Ta2Nb2WSi5 (space group R-3m, no. 166) by PBE → E_form 0.0 eV per atom
AgLiTa2S6 (space group Cmmm, no. 65) by PBEsol → mean atomic volume 19 Å³/atom
Fe6GaBi (space group P-6m2), spins alternating (0001) planes by PBEsol → electronic DOS in a window of about ±0.2 eV centered on the Fermi energy 1.053 states/eV per atom, DOS spin polarization near E_F 2.50 %, largest atomic spin magnetic moment 1.959 μ_B, ΔE relative to the FM-initialized calculation 146.9 meV per Fe atom
CoNiAl2 (space group P2_1, no. 4), uniaxial strain ∥ [100]: -3% by r2SCAN → unit-cell parameter a 4.428 Å, b 4.601 Å, lattice parameter c 4.609 Å, density 6.070 g/cm3, average nearest-neighbor distance 2.360 Å, shortest Al nearest-neighbour distance 2.350 Å